| compound | space group | theory | remark | result |
|---|---|---|---|---|
| YIr2GeSi | P4/nmm | r²SCAN | - | Fermi-level DOS including spin-orbit effects 0.44 per eV per atom |
| NaLi2AsO4 | Pmn21 | r²SCAN | - | magnitude of the Li quadrupole coupling constant 0.072 MHz; highest nuclear quadrupole resonance frequency of lithium 0.040 MHz; EFG Vzz (As) 0.78 ×10²¹ V/m²; quadrupole asymmetry parameter for arsenic 0.21; magnitude of the As quadrupole coupling constant 5.86 MHz; highest nuclear quadrupole resonance frequency of arsenic 2.95 MHz |
| CuNiSiSr | P-6m2, no. 187 | r²SCAN | - | ε″ (interband, 3 eV) 5.2; ε″ (interband, 5 eV) 4.3 |
| Se4SnSrZn | Ama2, no. 40 | r2SCAN+rVV10 | - | 3d orbital population per Zn atom (occupied states) 10; centroid of the occupied Zn 3d PDOS (E_VBM = 0) -6.05 eV; 5s orbital population per Sn atom (occupied states) 1.3; centroid of the occupied Sn 5s PDOS (E_VBM = 0) -7.77 eV; 5p orbital population per Sn atom (occupied states) 2.1; 4p orbital population per Se atom (occupied states) 4.9 |
| NaO12V3Zr2 | R-3c, no. 167 | r²SCAN | - | atomic volume 16.2 Å³/atom |
| LiAlS2 | Pna21 | r²SCAN | - | me* along c 0.49 m₀; me* along b 1.1 m₀; me*[100] 3.8 m₀ |
| Pt(NH3)2Cl2 | P4/mnc | r2SCAN+rVV10 | - | distance between the nearest nitrogen and hydrogen atoms 1.02 Å; distance between the nearest platinum and nitrogen atoms 2.05 Å; distance between the nearest platinum and chlorine atoms 2.33 Å |
| Ag2GeY6 | P-62m, no. 189 | r²SCAN | - | average QTAIM atomic volume of Y 21.6 Å³; average QTAIM atomic volume of Ag 38.9 Å³; average QTAIM atomic volume of Ge 36.3 Å³ |
| YCo2SiP | I4mm | r²SCAN | - | absorption cross section per particle volume (C_abs/V) for a small sphere immersed in water, 400 to 700 nm 17 μm²/μm³; absorption cross section per particle volume (C_abs/V) for a small sphere immersed in water, 700 to 1350 nm 8.8 μm²/μm³ |
| N4Sc5 | R-3m, no. 166 | r²SCAN | - | absorption cross section per particle volume (C_abs/V) for a small sphere immersed in water, 400 to 700 nm 17 μm²/μm³; absorption cross section per particle volume (C_abs/V) for a small sphere immersed in water, 700 to 1350 nm 13 μm²/μm³ |
| Ge4NiPd3Y2 | P-4m2, no. 115 | r²SCAN | metallic, and in good metals electrons carry most of the heat | K/G 4.78; longitudinal sound velocity 4.49 km/s; transverse speed of sound 1.82 km/s; average elastic wave velocity vm 2.06 km/s; Debye characteristic temperature 235 K; minimum lattice thermal conductivity 0.66 W/(m K) |
| Bi2CoPtO8 | Cmmm | r2SCAN+U | - | 5d orbital population per Pt atom (occupied states) 7.5; occupied Pt 5d band centre relative to EF -3.99 eV; 2p orbital population per O atom (occupied states) 4.9; occupied O 2p band centre relative to EF -3.56 eV |
| PtRh2Sc4Zn | R-3m, no. 166 | r²SCAN | - | 3d orbital population per Zn atom (occupied states) 9.9; occupied Zn 3d band centre relative to EF -7.55 eV |
| As2K4Se5 | P2_1/c, no. 14 | r2SCAN+rVV10 | - | conduction-band effective mass at 13° from the normal to the (001) plane 2.4 m₀; effective electron mass at 13° to the a direction 5.1 m₀; me* along b 5.6 m₀ |
| PtYZn | Pnma, no. 62 | r²SCAN | - | Fermi-level DOS including spin-orbit effects 0.49 per eV per atom; E_coh (SOC) 4.59 eV atom⁻¹ |
| CaGe2MnO7 | C2, no. 5 | r2SCAN+U | - | magnitude of the Mn quadrupole coupling constant 46.0 MHz; highest nuclear quadrupole resonance frequency of manganese 13.8 MHz; EFG Vzz (Ge) 5.92 ×10²¹ V/m²; quadrupole asymmetry parameter for germanium 0.86; magnitude of the Ge quadrupole coupling constant 28.1 MHz; highest nuclear quadrupole resonance frequency of germanium 4.39 MHz |